Within r²SCAN, a neutral Cu-site vacancy (V_Cu) in tetragonal Cu₈Ge (No. 139) (Wyckoff position 8h (0.33, 0.33, 0), in the Cu-rich limit) is found to have an E_form of 0.73 eV.

A neutral Ba-site vacancy (V_Ba) in tetragonal Ba₂Fe₃O₈Y (No. 123) (Ba-rich conditions) was studied in r2SCAN+U, where its E_form equals 6.67 eV.

A neutral Co-site vacancy (V_Co) in monoclinic BaCoO₈P₂ (No. 12) (Co-rich conditions) was studied in r2SCAN+U, where its E_form equals 8.25 eV.

Within r²SCAN, a neutral Li-site vacancy (V_Li) in trigonal Li₃Sb₂Sm (No. 164) (under Li-rich growth conditions, 1a site at x = 0, y = 0, z = 0) is found to have an E_form of 1.13 eV.

A neutral Al-site vacancy (V_Al) in 1H-AlCaSi (No. 187) (Al-rich conditions) was studied in r²SCAN, where its E_form equals 0.78 eV.

A neutral Mg-site vacancy (V_Mg) in orthorhombic MgPdSr (No. 62) (Mg-rich conditions) was studied in r²SCAN, where its E_form equals 1.20 eV.

A neutral Pt-site vacancy (V_Pt) in L12 CrPt₃ (Pt-rich conditions) was studied in r²SCAN, where its E_form equals 1.45 eV.

A neutral N vacancy in δ′-Ti2N (I41/amd) (N-rich) was studied in r²SCAN, where its E_form equals 4.86 eV.